DFT results

| formula | symmetry | theory | ρ [g/cm^3] | decomposition energy ΔEd (compound minus competing phases) [meV per atom] | cohesive energy [eV atom⁻¹] |
|---|---|---|---|---|---|
| Bi2NiSiS6 | Pnma | r2SCAN+rVV10 | 4.78 | 93 | 3.79 |
| LaMg2AsS5 | P-1, no. 2 | r2SCAN+rVV10 | 3.76 | 48 | 4.40 |